| crystal | space group | case | functional | remark | top optical phonon [cm-1] |
|---|---|---|---|---|---|
| monoclinic ZrSe2S6 | #12 | - | r2SCAN+D3(BJ) | without LO-TO splitting | 348 |
| orthorhombic Ge2Sn4SiC | #38 | uniaxially strained by +1.6% along [100], zero transverse strain | GGA-PBEsol | without LO-TO splitting | 489 |
| Mg2AgGaTe4 | I-42m | +3% uniaxial strain along [001] | HSE | without LO-TO splitting | 261 |
| orthorhombic Al3PAs2 | #44 | - | r²SCAN | without LO-TO splitting | 423 |